Crystal	Symmetry	Functional	Remark	Formation enthalpy [eV per atom]
Pd3AuZn4	P4/mmm	LDA+SOC	doubtful: it includes the strain energy of another functional's geometry	-0.47
tetragonal ZrMoRu	I4mm	r2SCAN+SOC	-	-0.10
rhombohedral MgSc₂SnO₆	R3	MACE-MPA-0 (machine-learned potential)	-	-2.93
monoclinic MgGa₂S₂Te₂	C2	HSE	-	-0.80
rhombohedral SrPdZnGa	R3m	GGA-PBEsol	-	-0.51
tetragonal TaNb₅Mo₄Rh₂	I4/mmm	r2SCAN+SOC	-	-0.24
Ta5Pt	Cmmm	r²SCAN	-	-0.25
cubic SrLu₂Se₄	Fd3̄m	MACE-MPA-0 (machine-learned potential)	-	-1.85
trigonal BaLaZn₂Sb₂	P3̄m1	GGA-PBEsol	-	-0.71
monoclinic Ba₂O₂Te	C2/m	rev-vdW-DF2	-	-1.95
monoclinic Cd₂As₂O₇	C2/c	HSE	doubtful	-1.32
trigonal ScTiN	P3m1	PET-OMAD-S (machine-learned potential)	-	-1.41
orthorhombic Hf₃TaC₄	Cmmm	r²SCAN	-	-1.08
tetragonal SrPdP	I4₁md	MS2	-	-0.93
orthorhombic Sr₂BiSb₂	Immm	TM	doubtful: it includes the strain energy of another functional's geometry	-0.84
hexagonal Mo₆Ge₂P	P6̄2m	PET-OMat-S (machine-learned potential)	-	-0.18
orthorhombic CoNi₃Si₈	Cmmm	PET-OMat-S (machine-learned potential)	-	-0.40
tetragonal BaPdSnSi₂	I4mm	PET-OMAD-S (machine-learned potential)	-	-0.56
AgGa3As2Se2	P-4m2	PET-OMAD-S (machine-learned potential)	-	-0.35
Y3RhIn2Al3	P-62m	r²SCAN	-	-0.75
trigonal SrLaAg₂Ge₂	P3̄m1	GGA-PBEsol	-	-0.57
Cs3RbTlBr5	P1	HSE	-	-1.76
tetragonal TiNbGa₂As₂	P4mm	GGA-PBEsol	-	-0.52
monoclinic PdPtAgS₃	C2/m	optB88-vdW	-	-0.40
hexagonal RuSi₂Al₆	P6̄2m	HSE	-	-0.24
trigonal Al₄N₃P	P3m1	r2SCAN-L	-	-1.12
orthorhombic BaMg₂O₃	Immm	MS1	-	-2.74
orthorhombic MgRuO₄	Pnc2	r²SCAN	-	-1.55
tetragonal V₃Ta₂MoC₆	P4mm	r2SCAN+SOC	-	-0.50
monoclinic Gd₃CuAg₂O₆	C2/m	MACE-MPA-0 (machine-learned potential)	-	-2.37
orthorhombic Ba₂Sr₂SbBr₅	Immm	r2SCAN+D3(BJ)-ATM	-	-2.35
trigonal SrHfV₂O₈	P3̄m1	r²SCAN	-	-3.07